Computed values

At the GGA-PBEsol level, the tetragonal Sc2HfIn3 (110) surface [No. 123] (4.5 Å film) shows a work function Φ of 3.78 eV. According to r²SCAN, a zinc atom occupying a magnesium lattice site (ZnMg) in tetragonal CsMg4Bi3 [No. 123] (1 in 16) has a unit-cell parameter a of 4.817 Å, a unit-cell parameter c of 11.61 Å, a mean distance between the dopant and its 9 nearest neighbours of 3.237 Å and a change in average atomic volume of -0.801 %.